First-principles data

1. amorphous Ga$_{2}$O$_{3}$, Ga atom (neighbours O at 1.82, 1.91 and 1.92 Å; nearest metal Ga at 2.84 Å; 2.06 Å from the defect) with the most spin in its sphere at interstitial H (charge 0; as a hydroxyl; nearest metals Ga at 2.1 Å, Ga at 2.4 Å, Ga at 2.6 Å, Ga at 2.9 Å and Ga at 3.4 Å): HSE06 on r²SCAN geometries (remark: not checked against measurements; a learned potential made the glass; this method's Ga and In couplings were 30 to 70% too small in two measured radicals; the isotropic part lacks core polarization; this form is never the stable one in HSE06) isotropic component of the ⁶⁹Ga hyperfine coupling tensor 2907 MHz, ⁶⁹Ga hyperfine tensor principal component with the smallest absolute value 2818 MHz, gallium-69 principal hyperfine parameter A of intermediate magnitude 2825 MHz, largest-magnitude principal component of the gallium-69 hyperfine interaction 3077 MHz
2. low-density a-InGaZnO$_{4}$ model with ρ = 4.75 g·cm⁻³, Ga atom (neighbours O at 1.81, 1.85, 1.89 and 1.91 Å; nearest metal In at 2.83 Å; 3.72 Å from the defect) at an O vacancy (charge +1; the missing O was bonded to 2 In and 1 Ga; nearest metals In at 1.8 Å, Ga at 2.0 Å, Zn at 3.0 Å, In at 3.1 Å and Ga at 3.4 Å): LAK on r²SCAN geometries (remark: not checked against measurements; a learned potential made the glass; the isotropic part lacks core polarization; this form is never the stable one in HSE06) isotropic component of the ⁶⁹Ga hyperfine coupling tensor -26.9 MHz, ⁶⁹Ga hyperfine tensor principal component with the smallest absolute value -26.5 MHz, gallium-69 principal hyperfine parameter A of intermediate magnitude -26.8 MHz, largest-magnitude principal component of the gallium-69 hyperfine interaction -27.4 MHz